First-principles data

Compound, Space group, Case, Method, Shear elastic modulus [GPa], Tensile modulus [GPa], measured
PtTi4Te8, P-3m1, -, r2SCAN, 28, 71, -
Al1 O8 Rb1 Ti3, Cm, -, r2SCAN, 65, 171, -
F4 Ge9 Se16, P1, -, r2SCAN+rVV10, 10, 25, -
Na1 Nb1 S6, Cmcm, -, r2SCAN, 11, 29, -
F25 Li2 Mg22 N7, Pmm2, -, r2SCAN+rVV10, 82, 197, -
Ni6Ag3Cd2In13, Amm2, -, r2SCAN, 37, 97, -
Cr2 Ni1 O4, P4_32_12, -, r2SCAN+U, 63, 170, -
Ba1 Bi2 Ga6 Ir8, P4/mmm, -, r2SCAN, 55, 143, -
B6 O12 W1, R-3, -, r2SCAN, 24, 48, -
Ir1 Sb1 Sn1, F-43m, -, r2SCAN, 17, 49, -
ordered TaGe1.5Si0.5, P3_112, -, r2SCAN, 125, 302, -
Co1 Ga1 Ti4, P4/mcc, NM calculation, r2SCAN, 25.1, 70.8, -
Al1 Cu1 Te2, Pca2_1, -, r2SCAN+rVV10, 16, 42, -
Al2 S1 Te2, Cc, -, r2SCAN+rVV10, 19, 47, -
Hf2ZrC2N, P63/mmc, -, r2SCAN, 189, 453, -
Ba4 Ge3 O10, C2/c, -, r2SCAN, 26, 67, -
Ag2 Au3 O10 Sc5, C2/m, -, r2SCAN, 44, 120, -
La2 Mg1 O6 Ti1, P2_1/c, -, r2SCAN+U, 91, 229, -
Be1 P2 Si1, Cmmm, -, r2SCAN, 52, 132, -
Ni1 Ti2 W1, Fm-3m, -, r2SCAN, 84, 218, -
PdS2, Fd-3m, -, r2SCAN+rVV10, 24, 62, -
N36 Zr35, P-6m2, -, r2SCAN, 163, 402, -
Ge1 S2, P4_2/nmc, -, r2SCAN+rVV10, 14, 34, "Ge1 S2 (amorphous): shear modulus 8.9 GPa, Young's modulus 20 GPa"
F1 O5 S1 Sb1, P2_1/c, -, r2SCAN+rVV10, 43, 106, -